Computed values

Q: What does PBEsol ΔSCF on HSE06 geometries give for a C atom (bonded to 1 C at 1.55 Å and 3 Si at 1.93 to 1.96 Å; bonded to the added C; 1.1 Å into the 4H-SiC from the interface) at interstitial C (charge 0; 0.9 Å into the 4H-SiC from the interface) in a stack of SiO2 on 4H-SiC(1-100) (remark: atoms' shifts narrowly missed their lab check; one small model of the interface; includes a wider rearrangement of the stack; atoms move off their sites)?
A: The C 1s core-level shift (CLS) referenced to the same atom in the defect-free cell is 0.81 eV, the initial-state part of the defect-induced C 1s BE shift (same atom, with vs. without the defect) is 0.95 eV and the core-hole screening contribution to the C 1s shift with respect to the same atom in the absence of the defect is -0.14 eV.

Task: estimate the ωB97X-D3(BJ) result for the first-order saddle point on the gas-phase ligand-exchange pathway from RhH(CO)$_{4}$ + In(CH$_{3}$)$_{3}$ to Rh(CH$_{3}$)(CO)$_{4}$ + InH(CH$_{3}$)$_{2}$ (via the spin-singlet route).
Answer: d(Rh–H) of the breaking bond 2.77 Å, Rh–H Mayer BO (bond being broken) 0.17, d(In–C) of the breaking bond 2.32 Å, In–C Mayer BO (bond being broken) 0.63, forming Rh–C bond length 2.82 Å and forming-bond Rh-C Mayer BO 0.27

Q: What does r²SCAN-D4//ωB97X-D3(BJ) give for the gas-phase ion-pair formation e⁻ + Fe(dmbd)(CO)3 → Fe(dmbd)(CO)2⁻ + CO⁺ + e⁻ (dmbd: 2,3-dimethylbutadiene) (remark: not checked against measurements; the double hybrid and the other functionals disagree)?
A: The thermochemical onset at 0 K is 14.20 eV.

Task: estimate the RPBE//rev-vdW-DF2 result for SiH$_{2}$OC(CF$_{3}$)(CHC(CF$_{3}$)(O))* → hfac* + SiH$_{2}$* on Ir(100) (hfac: hexafluoroacetylacetonate) (remark: not checked against measurements).
Answer: reaction energy with each species adsorbed separately -0.39 eV

Q: What does HSE06 at r²SCAN's lattice give for Li on Al's site next to interstitial H in wurtzite AlN [P63mc] (charge +1, Cs symmetry) (remark: the ground state's spin is unsure)?
A: The H-N bond distance at the defect site is 1.018 Å, the H···A distance (A = nearest acceptor faced by the defect H, here N) is 2.338 Å and the Li-H bond distance at the defect site is 1.910 Å.

Task: estimate the DD-PBE0 on HSE06 geometries result for Ga on Si's site next to interstitial Co in diamond cubic Si [Fd-3m] (charge 0, spin 1, about C3v symmetry, nucleus: Si with 4 Si at 2.34 to 2.39 Å and 1 Co at 2.45 Å, 2.45 Å from the atom with the most spin, mean of 3 alike).
Answer: N↑ − N↓ in the atom's Voronoi cell 0.026 electrons

Task: estimate the r²SCAN+rVV10 result for the etch step (*N)SiF3 + HF(g) + NH3(g) → *NH + NH3(g) + SiF4(g) (HF breaking the last Si-N back bond, with NH3 as the proton's relay; once the site has reacted with 2 HF) on non-crystalline Si$_{3}$N$_{4}$ with surface concentrations [NH$_{2}$] = 4.3 nm⁻² and [NH] = 4.3 nm⁻² (surface Si with pre-reaction bonds to F of 1.57, 1.58 and 1.59 Å and to N of 1.68 Å, of which the 1.68 Å one breaks, lateral cell area 1.16 nm²) (remark: its edge-sharing tetrahedra may be unusually reactive; one patch of a glass that a learned potential made; one site of one small amorphous model; the reference surface relaxed to a lower form; the surface is metastable, as it has a lower form).
Answer: bond length d_N–H in the product for the bond formed in the reaction 1.03 Å

Q: What does DFT (r2SCAN) give for an O atom (bonded to 2 Ga at 1.77 to 1.79 Å) in amorphous In-Ga oxide (In:Ga = 1:1) (defect-free, quenched sample 8) (remark: such values missed their lab check; a learned potential made the glass)?
A: The NQCC C_Q for ¹⁷O is -5.49 MHz and the electric field gradient asymmetry parameter is 0.62.

Q: What does optB86b-vdW on r²SCAN geometries give for Pt dissolved in ZrC [Fm$\bar{3}$m] (rich limits from the elemental reference phases or the onset of spontaneous vacancy formation, neglecting secondary compound phases) (remark: the same calculation in r2SCAN missed its lab check; this route is in doubt)?
A: The activation energy for Zr-vacancy-mediated diffusion at equilibrium under Zr-rich conditions, referenced to the most stable site is 12.62 eV and the activation energy for Zr-vacancy-mediated diffusion at equilibrium under C-rich conditions, referenced to the most stable site is 9.42 eV.

Task: estimate the rev-vdW-DF2 on r²SCAN+rVV10 geometries result for one H2O molecule in vitreous ZrSiO$_{4}$ (min.-energy site, 1 cell, d(center–nearest atom) = 2.39 Å in pristine glass, min. contact d(H···O) = 2.00 Å) (remark: not checked against measurements; a learned potential made the glass; bonds of the glass change; for the intact gas, which may also react with the glass).
Answer: dissolution energy (referenced to the free gas, negative if favorable) -1.04 eV

Q: What does RPBE give for P substituting for Cu at the coincidence interface of Al-terminated θ-CuAl2(001) with N-terminated WC-type TaN(0001) (one solute atom per 1.08 nm², matched at 3:15 surface cells, rotated by 15°, TaN strained by 0.1% and -3.7%) (remark: the same calculation in r2SCAN missed its lab check; an idealized interface, with no sites tried inside the TaN; the conductor would break within itself first; the fracture surfaces are metastable)?
A: The solute-induced change in the work of separation per solute atom in the Rice-Wang model, solute on the CuAl$_{2}$ side after fracture (negative = embrittling) is -0.96 eV.

Q: What does DD-r²SCAN give for nitrogen at the oxygen position paired with zinc at the tin position (NO–ZnSn) in tetragonal rutile SnO$_{2}$ (lowest formation energy configuration for each q) (remark: not checked against measurements)?
A: The relaxation volume of the defect with charge +3, electron chemical potential at the VBM is 7.5 Å3, the charge-state +3 relaxation volume, Fermi level pinned to the conduction band edge is 33.3 Å3, the ∂E^f/∂ε$_{biax}$, (001) plane, tensile ε > 0, q = +3, E$_{F}$ = VBM is -131 meV/%, the rate of change of the formation energy with uniaxial-stress tensile strain along [100], q = +3, Fermi energy at the valence band edge, lowest value over orientations is -48 meV/% and the max ∂E$_{form}$/∂ε for [100] uniaxial stress, tension positive, maximum taken over orientations, charge state q = +3, ε$_{F}$ = VBM is -4 meV/%.

Q: What does HSE06 + one-dimensional multiphonon theory give for scandium at the silicon position paired with a vacancy on the carbon sublattice (ScSi–VC) in 4H-SiC (at the h site of C and the k site of Si, spin moment 1 μB in charge state 0 and 0 μB in charge state -1) (remark: the spin is unsure; other routes probably dominate; such values missed their lab check badly, and real capture can be far faster)?
A: The direct MPE hole capture cross section at 300 K (initial charge -1) is 1.6e-24 cm², the direct MPE hole capture cross section at 450 K (initial charge -1) is 6e-24 cm², the direct multiphonon hole capture coefficient at 300 K for the defect in charge state -1 is 1.4e-17 cm³/s and the thermal activation energy of σ$_{p}$ near 300 K, hole capture by the defect in charge state -1 is 0.06 eV.

Task: estimate the PBEsol on HSE06 geometries result for fluorine at the oxygen position paired with fluorine at the oxygen position (FO–FO) in rutile (TiO$_{2}$) (charge 0, spin 1, about C2 symmetry, nucleus: F with 3 Ti at 2.12 to 2.14 Å, part of the defect, 4.06 Å from the atom with the most spin, mean of 2 alike).
Answer: N↑ − N↓ in the atom's Voronoi cell 0.000 electrons

Q: What does LAK on r²SCAN geometries give for an O atom (bonded to 2 Ga and 1 Zn; 2.67 Å from the defect) at an O vacancy holding one H (charge -1; as H on metal; the missing O was bonded to 1 In, 1 Ga and 1 Zn; nearest metals Ga at 1.5 Å, In at 1.8 Å, Zn at 2.3 Å, In at 3.4 Å and Ga at 3.6 Å) in amorphous oxide with a metal composition of In:Ga:Zn = 1:4:1 (remark: such values missed their lab check; a learned potential made the glass; metals trap two of the electrons, and in HSE06 such forms are almost never as stable as charge +1)?
A: The NQCC C_Q for ¹⁷O is 4.87 MHz.

Task: estimate the DFT (r2SCAN) result for vacancy-compensated Cr-doped Pca2₁ Hf$_{0.5}$Zr$_{0.5}$O$_{2}$, Cr on 12.5% of cation sites and vacancies on 3.12% of O sites (zero pressure, single Hf$_{14}$Zr$_{14}$Cr$_{4}$O$_{62}$ SQS realization, uniform (no nucleation or domain walls) switching through the tetragonal phase) (remark: not checked against measurements; the tetragonal structure is distorted).
Answer: E$_{reversed}$ − E$_{initial}$ (dopants fixed in place) 17.2 meV per formula unit and half the switched polarization along c 40.2 μC/cm2